{"formula": "InGaZnO4 (amorphous, low density, 5.24 g/cm³)", "case": "O atom (bonded to 1 Ga and 2 Zn; 3.37 Å from the defect) at interstitial H (charge -1; as a hydroxyl; nearest metals Ga at 2.5 Å, Ga at 2.7 Å, In at 2.7 Å, Ga at 3.3 Å and Zn at 3.3 Å)", "xc": "DFT (r2SCAN)", "remark": "such values missed their lab check; a learned potential made the glass; metals trap two of the electrons, and in HSE06 such forms are almost never as stable as charge +1; includes a lasting rearrangement of the glass", "quadrupole coupling C_Q of ¹⁷O [MHz]": 5.15, "field-gradient asymmetry η": 0.20}